Simulation summary

Compound & Symmetry & Method & Remark & Result \\
\hline
Na8Se3O & Pm-3m & DFT (LDA) & doubtful: the cell and its end members may not have kept one structure & ΔE$_{mix}$ vs. Fm-3m Na$_{2}$O and Fm-3m Na$_{2}$Se 70.75 meV/atom \\
Sc$_{2}$Ni$_{2}$Ge & Immm & PBEsol+DMFT & - & largest paramagnetic-state d-shell local moment at long times 0.036 μ_B; largest equal-time local magnetic moment of any d shell 0.992 μ_B; quasiparticle mass enhancement 1.086 \\
Al3BSbAs3 & Amm2 & DFT (LDA) & - & cell volume per atom 21.2 Å³/atom \\
In$_{3}$B$_{2}$P$_{2}$Sb$_{3}$ & R3m & DFT (r2SCAN) & - & density 5.322 g/cm^3; mean nearest-neighbour (NN) spacing 2.418 angstrom; unit cell dimension a 4.069 angstrom; c-axis lattice parameter 51.78 angstrom; ⟨d⟩ from the B site to its 4 NNs 2.387 angstrom \\
In3N2As & Cm & DFT (PBEsol) & - & cell volume per atom 18.9 Å³/atom \\
Ti$_{4}$In$_{2}$CO & P-3m1 & hybrid DFT (HSE06) & - & cell volume per atom 14.5 Å³/atom \\
LaZrN$_{2}$ & R-3m & hybrid DFT (HSE06) & doubtful: it includes the strain energy of another functional's geometry & ΔE$_{f}$ -1.63 eV/atom \\
GaAl2BP4 & P3m1 & hybrid DFT (HSE06) & doubtful: it includes the strain energy of another functional's geometry & ΔE$_{f}$ -0.40 eV/atom \\
MgAl$_{2}$HfO$_{6}$ & R3 & DD-RSH-CAM & - & calculated E$_{g}$ 8.63 eV \\
ZnIn2TiO6 & R3 & hybrid DFT (HSE06) & - & calculated minimum direct band gap 4.198 eV \\
CsK3Au2BiSb & Pm & r2SCAN+D4 & doubtful & static dielectric constant 12.5 \\
V$_{4}$AuGa & Cmmm & AM05 & - & mean density of states in a window of roughly ±0.2 eV centred on E$_{F}$ 1.193 states/eV per atom \\